Task: estimate the HSE06 hybrid DFT result for oxygen vacancy in amorphous indium–gallium–zinc oxide (In:Ga:Zn atomic ratio 3:2:1) (mean over 3 sites with 1 In + 1 Ga + 1 Zn around the O site, Fermi level at the conduction band minimum, against ½O2) (remark: a learned potential made the glass; not checked against measurements).
Answer: formation energy (charge +2) 3.55 eV

Task: estimate the HSE06 hybrid DFT result for a vacant N site next to O at the N position in beta-trisilicon tetranitride (charge +1, spin 1/2, on the N site with 3 Si at a mean 1.73 Å and the N site with 3 Si at a mean 1.74 Å, about Cs symmetry, nucleus: N with 3 Si at 1.71 to 1.75 Å, 3.6 Å from the atom with the most spin, mean of 2 alike) (remark: this charge is never the stable one).
Answer: net p spin on the atom (in its PAW sphere) 0.014 electrons

Task: estimate the PBEsol + Boltzmann transport with a constant relaxation time result for CsCl-type RhGa (r2SCAN structure) (remark: the same calculation in r2SCAN missed its lab check on Hall coefficients for a constant mean free path; the mean Hall coefficient's sign depends on the scattering that is assumed).
Answer: ordinary weak-field Hall coefficient at 295 K (negative if electron-like) 0.319 ×10⁻¹⁰ m³/C

Q: What does r²SCAN-D4//ωB97X-D3(BJ) give for the RuCl2(CO)2···Si2H6 precursor complex on the gas-phase oxidative-addition pathway to Ru(SiH3)2Cl2(CO)2 (singlet) (remark: not checked against measurements)?
A: The enthalpy at 298 K relative to the separated reactants is -61.3 kJ/mol.

Q: What does HSE06 hybrid DFT give for substitutional Sb next to substitutional Au in diamond cubic elemental silicon (net spin 1 μB at charge +1 and 2 μB at charge 0) (remark: the spin is unsure; such barriers missed their lab check, and real ones can be far lower)?
A: The classical capture barrier from the configuration-coordinate curves (electron capture at charge +1) is 1.24 eV, the Marcus capture barrier (electron capture at charge +1) is 1.12 eV and the Marcus capture barrier (hole capture at charge 0) is 0.06 eV.

Q: What does r²SCAN+rVV10//rev-vdW-DF2 give for surface decomposition of SiHCl3* to SiCl3* + H* on the Si termination of Mo3Si(110) (remark: not checked against measurements)?
A: The reaction energy (each species adsorbed separately) is -0.84 eV.

Task: estimate the optB88-vdW//rev-vdW-DF2 result for chain-C6 adsorbed on Al/Ni-terminated NiAl(110) (chain-C6: a chain of bare carbon atoms) (remark: the same calculation in rev-vdW-DF2 missed its lab check).
Answer: formation energy (against CH4(g) and H2(g)) 11.61 eV

Task: estimate the LAK on r²SCAN geometries result for an O atom (bonded to 1 In and 2 Ga; 3.36 Å from the defect) at interstitial H (charge -1; as H on metal; nearest metals Ga at 1.5 Å, Ga at 2.8 Å, Ga at 3.1 Å, Ga at 3.3 Å and In at 3.4 Å) in amorphous InGaO_x (In/Ga = 1/5) (remark: such values missed their lab check; a learned potential made the glass; usually not the lowest form at this charge).
Answer: quadrupole coupling C_Q of ¹⁷O 5.22 MHz

Task: estimate the a collision-limit estimate on PBE0-D3(BJ) result for the gas-phase reaction Ti(NMe2)2 → Ti(NMe2) + NMe2 (remark: not checked against measurements).
Answer: log10 of an upper bound on the high-pressure rate constant in s⁻¹ (200 °C) -17.6, log10 of an upper bound on the high-pressure rate constant in s⁻¹ (300 °C) -11.1 and log10 of an upper bound on the high-pressure rate constant in s⁻¹ (400 °C) -6.6

Task: estimate the r²SCAN on r²SCAN+rVV10 geometries result for the reaction C=C + H2O → C(OH)-CH of one molecule with one C=C bond in hydrogenated a-C containing 36 atom % H (C96H54 supercell) (lowest found in a search over such bonds) (remark: the same calculation in r2SCAN+rVV10 missed its lab check on reaction energies; the glass is a bond-switching model).
Answer: reaction energy (from the free gas and the empty glass, negative if favourable) -0.70 eV

Q: What does r²SCAN+rVV10 give for the etch step *TiF + HF(g) → *TiF-F + H (on 1 OH) (HF splitting its H-F bond; once the site has reacted with 1 HF) on pristine (001) facet of anatase TiO2 (1.28 nm² cell)?
A: The length of the new Ti-F bond in the product is 1.84 Å.

Q: What does PBE0-D3(BJ)//ωB97X-D3(BJ) give for dissociative ionization of gaseous MnBr(CO)2 into Mn(CO)2 + Br⁺ + 2 e⁻ by electron impact (remark: not checked against measurements)?
A: The thermochemical threshold energy at 0 K is 15.32 eV.

Q: What does rev-vdW-DF2 give for N in place of one Cu atom 5.4 Å below the Cu(100) surface (N relaxes off the site) (remark: this method missed its lab check on pure metals)?
A: The substitution energy (N taken from gaseous NH3 minus 3/2 H2, Cu returned to solid Cu) is 3.47 eV.

Task: estimate the B2GP-PLYP-D3(BJ)//ωB97X-D3(BJ) result for gaseous Al(OH2) (name: aquaaluminium) (remark: not checked against measurements; a structure keeps a stray imaginary mode; the neutral has a lower form).
Answer: vertical ionization energy 5.01 eV, adiabatic ionization energy 5.00 eV and adiabatic electron affinity (the anion is rearranged) 2.76 eV

Task: estimate the DD-PBE0 + transition-state theory with r²SCAN prefactors result for oxygen vacancy in amorphous indium–gallium–zinc oxide (In:Ga:Zn atomic ratio 5:1:3) (168-atom sample no. 2) (remark: a learned potential made the glass; not checked against measurements; the highest saddle's energy is only estimated; corrected for the glass's own relaxation).
Answer: activation energy of the defect's diffusivity (charge +2, 100 to 400 °C) 1.15 eV and log10 of the diffusivity's Arrhenius prefactor in cm²/s (charge +2, 100 to 400 °C) -2.5

Q: What does r2SCAN meta-GGA give for an oxygen vacancy in a Ti3AlC(001)/m-HfO2(001)/Ti3AlC(001) electrode stack (4.9 Å from the electrode's outer plane at interface 1, in the monoclinic HfO2, at a site bonded to 3 Hf, 7.5×10¹³ per cm²) (remark: one site in one model)?
A: The charge state at the electrode's Fermi level is 0.00 e, the number of Bader electrons that the electrode gains from the defect is -0.01 and the shortest distance across the vacancy, Hf-Hf is 3.25 Å.

Task: estimate the ωB97M-V/SMD//B3LYP-D4 with no outer waters result for the H3P2O7⁻ anion in water (singlet, protonated at phosphoryl O ×3; ligand, in any protonation state: pyrophosphate).
Answer: intrinsic atomic orbital charge on the most negative donor atom -1.12 e and intrinsic atomic orbital charge on the most positive H 0.448 e

Q: What does PBEsol ΔSCF on r²SCAN+rVV10 geometries give for an Al atom (in C2H6Al; bonded to 2 C, and to O of the surface) of the adsorbed product of the step O-SiMe3* + Al2Me6 → O-Al2Me5* + SiMe4 (earlier: SiMe3(NMe2) binds at O-H and loses NMe2 as HNMe2) on α-cristobalite SiO2(101) with 4.9 single silanols per nm² (coverage 0.61 per nm²) (remark: not checked against measurements; the product may have lower forms)?
A: The core-level Al 2p3/2 binding-energy shift (relative to Al bonded to 4 C in gaseous Al2Me6) is -0.09 eV.

Q: What does harmonic transition-state theory on RPBE//rev-vdW-DF2 give for the reaction Al(acac)(CH3)* → Al(acac)* + CH3* on Al-terminated θ-CuAl2(001) (acac: acetylacetonate) (remark: the surface itself rearranges)?
A: The log10 of the backward rate constant in s⁻¹ (300 °C, per site at unit coverages) is 11.3.

Q: What does transition-state theory on optB88-vdW//r²SCAN+rVV10 give for the reaction [C2H5O]* + Ru(EtCp)2 → EtCp* + [C2H5O]Ru(EtCp) (Ru(EtCp)2 = bis(ethylcyclopentadienyl)ruthenium) at a full inhibitor layer of ethanol (bound by EtOH → C2H5O* + ½ H2; 5.7 per nm²), less one molecule per cell, on bare Ru(0001) surface (1.57 nm² cell, gas at 10 Pa) (remark: not checked against measurements; from a constrained structure, not a true saddle; with estimated vibrations)?
A: The log10 of the rate constant of the reaction from the adsorbed state in s⁻¹ (250 °C) is -13.8.

Q: What does HSE06 on r²SCAN geometries give for a Ga atom (bonded to 5 O; 3.67 Å from the defect) at an O vacancy (charge 0; the missing O was bonded to 2 Ga; nearest metals Ga at 1.3 Å, Ga at 1.6 Å, Ga at 3.0 Å, Ga at 3.5 Å and Ga at 3.7 Å) in Ga2O3 in the amorphous state (remark: such values missed their lab check; a learned potential made the glass; includes a lasting rearrangement of the glass)?
A: The quadrupole coupling C_Q of ⁷¹Ga is 19.0 MHz.

Task: estimate the detailed balance with unit sticking on r²SCAN+rVV10//rev-vdW-DF2 result for AlF2I/Al3Ta(110) (Al-terminated) (remark: the same calculation in rev-vdW-DF2 missed its lab check on binding energies).
Answer: log10 of the desorption rate constant in s⁻¹ (200 °C) -11.3, log10 of the desorption rate constant in s⁻¹ (300 °C) -6.3 and log10 of the desorption rate constant in s⁻¹ (400 °C) -2.8

Task: estimate the r²SCAN+rVV10 result for a shorted capacitor of tetragonal (P42/nmc) HfO2 (100) between Mo(110) electrodes (8 cation planes thick, clamped to the polar phase's lattice, pseudocubic indices, fourfold axis in the plane along the polar phase's long axis, bcc Mo strained to fit the film, abrupt single-domain model) (remark: not checked against measurements).
Answer: out-of-plane electric field in the film (magnitude) 0.1 MV/cm

Q: What does ωB97M-V/SMD//B3LYP-D4 give for the aqueous cleavage of the Si-H bond of Si(AsH2)(SiH3)(OH)-H (a cluster model of silicon with arsenic) by F⁻ (3 further explicit waters, etchant at 1 mol/L, associative path) (remark: this method missed its lab check)?
A: The Gibbs energy of the reactant complex relative to the separated reactants (25 °C) is 21.0 kJ/mol, the Gibbs energy of the first transition state relative to the separated reactants (Si-F forms, 25 °C) is 40.9 kJ/mol, the Gibbs energy of the first intermediate relative to the separated reactants (adduct, 25 °C) is 24.3 kJ/mol, the Gibbs energy of the second transition state relative to the separated reactants (Si-H breaks, 25 °C) is 85.6 kJ/mol, the Gibbs energy of the second intermediate relative to the separated reactants (with the bond broken and a new group on the center, 25 °C) is 65.1 kJ/mol and the Gibbs energy of the product complex relative to the separated reactants (25 °C) is -43.6 kJ/mol.